| crystal | space group | case | functional | remark | result |
|---|---|---|---|---|---|
| F diffusing along the Cu(111)/TiN(111) CSL interface (N termination) | - | 4:3 lattice match, 30° rotation, strains of -2.4% and -2.4% in TiN | RPBE | the same calculation in r2SCAN missed its lab check; an idealized interface; some host atoms leave their sites in the lowest form | F interstitial migration barrier along [-101] 0.37 eV; F interstitial migration barrier along [1-21] 0.37 eV |
| amorphous mixed oxide of indium, gallium and zinc in the atomic proportions 10:1:1 | - | In atom (bonded to 6 O; 3.90 Å from the defect) at an O vacancy (charge 0; the missing O was bonded to 4 In; nearest metals In at 1.4 Å, In at 2.1 Å, In at 2.2 Å, In at 2.5 Å and In at 3.8 Å) | r2SCAN meta-GGA | such values missed their lab check, which had only other elements; a learned potential made the glass; it may ionize in a larger cell | C_Q(¹¹⁵In) -192 MHz; asymmetry parameter η of the electric field gradient tensor 0.56 |
| clean (110) surface of InP | - | neutral Bi atom on P's site, 1.47 nm² surface cell | r2SCAN+rVV10 | - | net Bader charge on the Bi atom in the outermost atomic layer -0.27 e; second-layer Bi Bader charge -0.50 e; third-layer Bi Bader charge -0.55 e; Bader charge of the Bi atom in the fourth atomic layer -0.52 e; Bader atomic charge of Bi in layer 6 -0.53 e |
| bare Ta(110) slab | - | Hf atom (bonded to 3 N, H and C, and to Ta of the surface) of intact adsorbed HfCp(NMe2)3, coverage = 0.81/nm2 | PBEsol ΔSCF on r2SCAN+rVV10 geometries | not checked against measurements; partly dissociated, with a bond stretched by over 18%; less sure for a transition metal in a compound | core-level Hf 4f7/2 binding-energy shift (relative to Hf bonded to 3 N and 5 C in gaseous HfCp(NMe2)3, after adding the adsorbate-free surface's work function) -0.29 eV |
| H-covered Ge(111) | - | reaction H* + H* → H2(g) (recombinative desorption) at two neighbouring top atoms (Ge-H and Sn-H), 1.25 nm² cell | rev-vdW-DF2//r2SCAN+rVV10 | not checked against measurements | reaction energy with products at infinite separation 0.74 eV; ΔEr to the adsorbed product state, prior to desorption 0.69 eV; energy required to desorb the gaseous product 0.06 eV |
| gaseous CCl2 | - | name: dichloromethylene | binary-encounter-Bethe (BEB) theory on G0W0 levels//ωB97X-D3(BJ) | not checked against measurements | Maxwellian-averaged ionization rate coefficient at an electron temperature of 2 eV 1.7e-16 m³/s; Maxwellian-averaged ionization rate coefficient at an electron temperature of 3 eV 1.5e-15 m³/s; Maxwellian-averaged ionization rate coefficient at an electron temperature of 5 eV 1.1e-14 m³/s; Maxwellian-averaged ionization rate coefficient at an electron temperature of 10 eV 5.8e-14 m³/s |
| amorphous In-Ga-Zn oxide (In:Ga:Zn = 3:1:1) | - | O atom (bonded to 2 In and 2 Ga; to 2 In and 1 Ga without the defect; 3.16 Å from the defect) at interstitial H (charge +1; as a hydroxyl; nearest metals Zn at 2.3 Å, In at 2.6 Å, In at 2.6 Å, In at 2.6 Å and In at 3.0 Å) | LAK on r2SCAN geometries | such values missed their lab check; a learned potential made the glass; the structure isn't a minimum in HSE06; includes a lasting rearrangement of the glass | ¹⁷O C_Q 4.00 MHz |
| F_O in amorphous In-Ga-Zn-O (In:Ga:Zn = 5:1:3) | - | O site, original bond lengths 1.88 Å (Ga) and 2.16, 2.18, 2.23 Å (In) | HSE06 (relaxed in HSE06) | a learned potential made the glass; not checked against measurements; one site in one model | Fermi level, counted upwards from the conduction band minimum, at which the ion takes two electrons and parts into a neutral O vacancy and a distant ion (charge +1) 1.00 eV |
| bare Cu(111) | - | N atom (bonded to 2 H and C, and to Cu of the surface) of intact adsorbed (3-aminopropyl)triethoxysilane, coverage 0.67 per nm² | RPBE ΔSCF on r2SCAN+rVV10 geometries | not checked against measurements | core-level N 1s binding-energy shift (relative to N bonded to 2 H and C in gaseous APTES, after adding the adsorbate-free surface's work function) -0.17 eV |
| Ta2C | P-3m1 | dissolved Ga, rich limits set by the pure elements or spontaneous vacancies, ignoring other compounds | r2SCAN meta-GGA | this method missed its lab check | equilibrium activation energy Q for diffusion via Ta vacancies in the Ta-rich limit, measured from its lowest-energy site 8.35 eV; C-rich equilibrium activation enthalpy of diffusion via V_Ta, with its most stable site as the zero of energy 7.26 eV |
| polar orthorhombic (Pca21) Hf0.5Zr0.5O2 with Ba on 3.12% of the cation sites and W on 3.12% of the cation sites | - | stress-free, one quasi-random Hf15Zr15BaWO64 cell, uniform polarization reversal with oxygen crossing the cation planes, through Pbcm | DFT-LDA | not checked against measurements | ΔEsw (switching barrier) 131.1 meV per formula unit; energy difference between the reversed and initial states at fixed dopant positions 0.5 meV per formula unit; spontaneous polarization Ps (half the switched charge along c) 66.5 μC cm⁻² |
| gaseous Ti(OMe)4(AsH3) | - | name: (arsine)tetramethoxotitanium | r2SCAN-D4//ωB97X-D3(BJ) | not checked against measurements | IP_vert 8.64 eV; adiabatic ionization potential (cation consists of loosely bound fragments) 7.16 eV; adiabatic electron affinity (AEA) with the anion as a loose complex of fragments 0.17 eV; VDE of the anionic complex of weakly interacting fragments 0.89 eV |